compound  symmetry  case  functional  result  experiment
UPSe  P4/nmm  +2.4% uniaxial strain along [001], other dimensions held  DFT (PBEsol)  electronic DOS in a window of about ±0.2 eV centered on the Fermi energy 1.969 states/eV per atom; spin polarisation in the vicinity of the Fermi level 81.86 %; highest spin moment of any atom 1.873 μ_B; strain energy Es 4.195 meV/atom; axial stress under uniaxial loading (tensile positive) 2.682 GPa  unstrained UPSe (ZrSiS type, P4/nmm): ordered moment 1.4 μB (for U)
B2 RhHf  -  -  WC  electronic DOS in a window of about ±0.2 eV centered on the Fermi energy 0.903 states/eV per atom; ⟨vF⟩ 5.598 10⁵ m/s  -
Hg3Ga3Se4Te2  -  sheet  DFT (PBEsol)  electronic DOS in a window of about ±0.2 eV centered on the Fermi energy 0.235 states/eV per atom  -
LuAu₂  P6/mmm  +3.6% uniaxial strain along [0001]  WC  electronic DOS in a window of about ±0.2 eV centered on the Fermi energy 0.589 states/eV per atom; ⟨vF⟩ 6.044 10⁵ m/s; axial stress under uniaxial loading (tensile positive) 3.576 GPa  -
Sc2FeAlC  P4/mmm  at 9 GPa  DFT-LDA  electronic DOS in a window of about ±0.2 eV centered on the Fermi energy 0.515 states/eV per atom  -
Ba2SnBi5  I4mm  -  r2SCAN meta-GGA  electronic DOS in a window of about ±0.2 eV centered on the Fermi energy 0.430 states/eV per atom; Voigt–Reuss–Hill shear modulus 14.27 GPa; isotropic Young's modulus in the Voigt–Reuss–Hill (VRH) scheme 37.68 GPa; single-crystal elastic constant C11 62.24 GPa; single-crystal elastic constant C12 26.32 GPa; single-crystal elastic constant C13 25.49 GPa  -
PdCu4  C2/m  -  r2SCAN meta-GGA  electronic DOS in a window of about ±0.2 eV centered on the Fermi energy 0.306 states/eV per atom  -
Sc₃Pb₇  Cmmm  -  HSE06 hybrid DFT  electronic DOS in a window of about ±0.2 eV centered on the Fermi energy 0.460 states/eV per atom  -